DFT results

Calculations on Ca1 La2 Se4(101) surface [I-42d, no. 122] (a half layer of La termination above Se and Ca, from the bulk band edges) with HSE06 yield a conduction band minimum below the vacuum level of 2.03 eV.

With r2SCAN, we obtain for Ir2 Mn1 Te6(010) surface [C2/m, no. 12] (Ir2 Mn1 Te6 termination above Ir2 Mn1 Te6) a half the trace of the surface stress tensor (tensile positive) of -0.2 N/m.

With r2SCAN, we obtain for Al1 F3(210) surface [Pm-3m, no. 221] (a half layer of AlF$_{2}$ termination above F, from the bulk band edges) an E$_{vac}$ − E$_{VBM}$ of 11.99 eV.

With r2SCAN, we obtain for Han blue (BaCuSi$_{4}$O$_{10}$) a net spin moment of 0.06 μB per atom.

With r2SCAN with HSE06 band edges, we obtain for chlorine incorporated on the fluorine sublattice in Cs2 F6 Hf1 [P-3m1, no. 164] (defect formation energy minimized over growth conditions) (remark: further charges may be stable) an E$_{form}$ (E$_{F}$ at midgap) of 0.55 eV.

Calculations on a neutral samarium vacancy defect in Sm1 Te6 Tl9 [I4/m, no. 87] (in the samarium-rich limit) with r2SCAN+rVV10 yield an unrelaxed defect formation energy of 5.61 eV.

Calculations on Ag2 Ge1 In1 Sr1(001) surface [Imm2, no. 44] (Ag termination above In) with r2SCAN yield a work function Φ of 3.78 eV.

Calculations on magnesium incorporated on the lutetium sublattice in Cu1 Lu1 S3 Sr1 [Cmcm, no. 63] with r2SCAN with HSE06 band edges yield a (0/−) charge transition level above the VBM of 0.05 eV and a (0/−) charge transition level below the CBM of 2.22 eV.